First-principles data

We ran r2SCAN meta-GGA on TiBe12 (I4/mmm) and found that its root mean square Fermi velocity is 6.30 10⁵ m/s and its largest plasma frequency divided by the smallest is 1.49.
When FeCoP (Pnma, orthorhombic) is calculated with r2SCAN meta-GGA, the root mean square Fermi velocity is 2.94 10⁵ m/s and the majority-minus-minority spin difference in the squared Drude plasma frequency Δ(ω_p²) is 2.6 eV².
When RbGa7 (R-3m, rhombohedral) is calculated with r2SCAN meta-GGA, the root mean square Fermi velocity is 5.05 10⁵ m/s and the ωp,mid/ωp,min is 3.6.
We ran r2SCAN meta-GGA on MoMn2B4 (Immm, orthorhombic) and found that its root mean square Fermi velocity is 4.67 10⁵ m/s.
When Mn2FeH2 (I4/mmm, tetragonal) is calculated with r2SCAN meta-GGA, the root mean square Fermi velocity is 1.78 10⁵ m/s.
We ran r2SCAN meta-GGA on SrPdP (P6_3/mmc, hexagonal) and found that its root mean square Fermi velocity is 6.44 10⁵ m/s and its ωp,mid/ωp,min is 6.8.
We ran r2SCAN meta-GGA on In5Sn3 (Cmcm, orthorhombic) and found that its root mean square Fermi velocity is 7.30 10⁵ m/s and its ωp,mid/ωp,min is 2.8.
We ran r2SCAN meta-GGA on FeIr5 (P4/mmm) and found that its root mean square Fermi velocity is 4.82 10⁵ m/s.
We ran r2SCAN meta-GGA on Ti2Pd3Pt3 (R-3m, rhombohedral) and found that its root mean square Fermi velocity is 3.85 10⁵ m/s.
When KSrBi2O6 (I-42m) is calculated with r2SCAN meta-GGA, the root mean square Fermi velocity is 9.35 10⁵ m/s.
When Sc2Mo2AlC2N (P6_3/mmc, hexagonal) is calculated with r2SCAN meta-GGA, the root mean square Fermi velocity is 2.12 10⁵ m/s.
We ran r2SCAN meta-GGA on Ca3Hg4Po (R3m, rhombohedral) and found that its root mean square Fermi velocity is 5.68 10⁵ m/s and its ωp,mid/ωp,min is 8.5.
When Nb2BN (Cmcm, orthorhombic) is calculated with r2SCAN meta-GGA, the root mean square Fermi velocity is 5.84 10⁵ m/s and the largest plasma frequency divided by the smallest is 1.82.
When Ca3P (Pnma) is calculated with r2SCAN meta-GGA, the root mean square Fermi velocity is 2.18 10⁵ m/s.
We ran r2SCAN meta-GGA on CaNbO3 (Imma, orthorhombic) and found that its root mean square Fermi velocity is 5.08 10⁵ m/s.
We ran r2SCAN meta-GGA on TaCo2B2 (P3_1, trigonal) and found that its root mean square Fermi velocity is 1.37 10⁵ m/s.
When SrIrN (P4/mmm, tetragonal) is calculated with r2SCAN meta-GGA, the root mean square Fermi velocity is 10.11 10⁵ m/s and the Drude plasma frequency anisotropy ratio at the r2SCAN level (largest over second largest of the three axes) is 6.2.
We ran r2SCAN meta-GGA on FeOsIr4 (P4/mmm, tetragonal) and found that its root mean square Fermi velocity is 4.82 10⁵ m/s.
When Pa5Si3 (P6_3/mcm, hexagonal) is calculated with r2SCAN meta-GGA, the root mean square Fermi velocity is 1.94 10⁵ m/s.
When NbNi3 (Pmmn) is calculated with r2SCAN meta-GGA, the root mean square Fermi velocity is 2.93 10⁵ m/s and the largest plasma frequency divided by the smallest is 1.41.
We ran r2SCAN meta-GGA on hexagonal Fe3Sn and found that its root mean square Fermi velocity is 5.07 10⁵ m/s and its majority-minus-minority spin difference in the squared Drude plasma frequency Δ(ω_p²) is 19.3 eV².
We ran r2SCAN meta-GGA on Pt2MnAl (Fm-3m) and found that its root mean square Fermi velocity is 7.08 10⁵ m/s.
We ran r2SCAN meta-GGA on Pb2Ta3S6 (R3m, rhombohedral) and found that its root mean square Fermi velocity is 5.52 10⁵ m/s and its average plasma frequency parallel to the layers calculated with r2SCAN is 5.04 eV.
When Sc3Ir2Si3 (Cmcm, orthorhombic) is calculated with r2SCAN meta-GGA, the root mean square Fermi velocity is 2.85 10⁵ m/s.